With LDA, we obtain for Al6Ti3ZrHf2 (space group C2/m, no. 12) (remark: doubtful: it includes the strain energy of another functional's geometry) an E_mix (ref. HfTiAl2 and ZrTiAl2, both P4/mmm) of 0.184 meV atom⁻¹.